DFT results

At the r2SCAN+rVV10 level, C11H15N3O3 (space group P-1) shows an effective electron mass at 7° to the b* axis of 1.4 m₀ and an electron effective mass along a of 7.6 m₀.
At the r2SCAN+U level, NiPd3O6 (space group Cmmm) shows an electron effective mass along b of 0.53 m₀, an electron effective mass along a of 0.72 m₀ and a conduction-band effective mass along c of 1.1 m₀.
According to r2SCAN+rVV10, C28H36S2 (space group P-1) has an effective electron mass at 7° to the a direction of 1.3 m₀ and a me* at 2° from b of 8.9 m₀.
According to r2SCAN meta-GGA, TlBC4N4 (space group I41/a) has an in-plane electron effective mass m*ab of 5.2 m₀ and a conduction-band effective mass along c of 1.5 m₀.
At the r2SCAN+rVV10 level, C15H10F2N2O5 (space group Pc) shows an effective electron mass at 10° to the a direction of 1.2 m₀ and a me* (10° from c*) of 14 m₀.
According to r2SCAN+rVV10, Sb16Se21S3 (space group P-1) has an effective mass of electrons in the [110] direction of 0.17 m₀, a conduction-band effective mass at 3° from [1−10] of 1.1 m₀ and a me* (3° from c*) of 4.6 m₀.
According to r2SCAN+rVV10, C24H32N10NiO10 (space group P-1) has a conduction-band effective mass at 12° from [01−1] of 10 m₀, an effective electron mass at 17° to the a direction of 14 m₀ and a conduction-band effective mass at 16° from [011] of 29 m₀.
At the r2SCAN meta-GGA level, NaGdAs2O7 (space group C2) shows a conduction-band effective mass at 4° from [10−1] of 0.43 m₀, a conduction-band effective mass at 24° from [101] of 0.55 m₀ and an electron effective mass along b of 0.60 m₀.
At the r2SCAN meta-GGA level, Tl3Sc2SbS6 (space group C2/m) shows an electron effective mass along b of 0.27 m₀, an effective electron mass at 6° to the a direction of 0.30 m₀ and a me* (6° from c*) of 0.32 m₀.
According to r2SCAN+rVV10, NaScSn2Cl8 (space group P2/m) has an effective mass of electrons in the [101] direction of 0.59 m₀, a conduction-band effective mass at 5° from [10−1] of 1.6 m₀ and an electron effective mass along b of 6.2 m₀.
According to r2SCAN+rVV10, BaAgScTe3 (space group P21/m) has an electron effective mass along b of 0.34 m₀, an effective electron mass at 4° to the a direction of 0.41 m₀ and a me* (4° from c*) of 5.1 m₀.
According to r2SCAN+U+rVV10, Rb2HgMnBr6 (space group C2/m) has an electron effective mass along b of 0.35 m₀, an effective electron mass at 2° to the a direction of 0.37 m₀ and a me* (2° from c*) of 0.41 m₀.
According to r2SCAN+U, MnInO3 (space group P21/m) has an electron effective mass along b of 0.42 m₀, a me* (6° from c*) of 0.43 m₀ and an effective electron mass at 6° to the a direction of 0.99 m₀.
According to r2SCAN meta-GGA, Ca2PtIrO6 (space group C2/m) has a me* (2° from c*) of 33 m₀ and an electron effective mass along b of 44 m₀.
At the r2SCAN+rVV10 level, BaReCl6 (space group R-3) shows an in-plane electron effective mass m*ab of 4.8 m₀ and a conduction-band effective mass along c of 3.5 m₀.
According to r2SCAN meta-GGA, PtGeO4 (space group P2/m) has an effective mass of electrons in the [10−1] direction of 0.39 m₀, an electron effective mass along b of 0.99 m₀ and an effective mass of electrons in the [101] direction of 1.2 m₀.
At the r2SCAN+U level, Fe2OCl2 (space group Fddd) shows a conduction-band effective mass along c of 1.2 m₀, an electron effective mass along b of 2.5 m₀ and an electron effective mass along a of 2.8 m₀.
At the r2SCAN+rVV10 level, C14H13BrO4 (space group P-1) shows an effective electron mass at 13° to the b* axis of 4.4 m₀, an effective electron mass at 13° to the a direction of 10 m₀ and a me* (5° from c*) of 36 m₀.
According to r2SCAN meta-GGA, YP5 (space group P21/m) has an electron effective mass at 19° from the normal to the bc plane of 0.34 m₀, an electron effective mass at 19° from the c axis of 0.45 m₀ and an electron effective mass along b of 1.1 m₀.
At the r2SCAN meta-GGA level, CaNpO2Br (space group P21/m) shows a me* (4° from c*) of 0.39 m₀, an electron effective mass along b of 0.41 m₀ and an effective electron mass at 4° to the a direction of 0.84 m₀.
At the r2SCAN meta-GGA level, CoSbS (space group Pca21) shows an electron effective mass along b of 1.6 m₀, an electron effective mass along a of 1.9 m₀ and a conduction-band effective mass along c of 2.4 m₀.
According to r2SCAN+U+rVV10, Cd3VCl8 (space group R-3m) has an in-plane electron effective mass m*ab of 0.40 m₀ and a conduction-band effective mass along c of 0.48 m₀.
According to r2SCAN meta-GGA, Cs2CaF4 (space group I4/mmm) has an in-plane electron effective mass m*ab of 0.47 m₀ and a conduction-band effective mass along c of 0.55 m₀.
At the r2SCAN meta-GGA level, Ag4HgSi2S7 (space group Cc) shows an effective mass of electrons in the [101] direction of 0.23 m₀, an electron effective mass along b of 0.31 m₀ and a conduction-band effective mass at 26° from [10−1] of 0.33 m₀.
According to r2SCAN+rVV10, C12H32Cl2CuN4O8 (space group P-1) has a me* (15° from c*) of 23 m₀.
At the r2SCAN+rVV10 level, Ba4Fe2S4I5 (space group I4/m) shows an in-plane electron effective mass m*ab of 2.9 m₀ and a conduction-band effective mass along c of 3.2 m₀.
According to r2SCAN meta-GGA, RaLuAgS3 (space group C2/m) has an electron effective mass along b of 0.33 m₀, an electron effective mass at 2° from the c axis of 0.41 m₀ and an electron effective mass at 2° from the normal to the bc plane of 1.1 m₀.
At the r2SCAN meta-GGA level, Li2PuAsN (space group I4/mcm) shows an in-plane electron effective mass m*ab of 0.29 m₀ and a conduction-band effective mass along c of 12 m₀.
At the r2SCAN+U level, CsFeO4 (space group Pnma) shows an electron effective mass along b of 12 m₀, a conduction-band effective mass along c of 14 m₀ and an electron effective mass along a of 31 m₀.
At the r2SCAN+rVV10 level, KBi (space group P21/c) shows an electron effective mass along b of 0.60 m₀, an electron effective mass m* parallel to the reciprocal axis a* of 0.61 m₀ and a conduction-band effective mass along c of 0.85 m₀.
At the r2SCAN+rVV10 level, LiHCO3 (space group P-1) shows a conduction-band effective mass at 2° from [1−10] of 1.8 m₀, a conduction-band effective mass at 26° from [110] of 2.8 m₀ and a me* (2° from c*) of 19 m₀.
According to r2SCAN meta-GGA, BaF3 (space group P21/m) has an electron effective mass at 20° from the normal to the bc plane of 1.7 m₀, an electron effective mass along b of 22 m₀ and an electron effective mass at 20° from the c axis of 30 m₀.